Calculations on the transition state of the gas-phase ligand exchange Pt(CH3)3Cp + GeH4 → PtH(CH3)2Cp + GeH3CH3 (S = 0 pathway) with ωB97X-D3(BJ) yield a Ge-C distance (forming bond) of 2.79 Å and a Ge-C Mayer bond order (forming bond) of 0.15.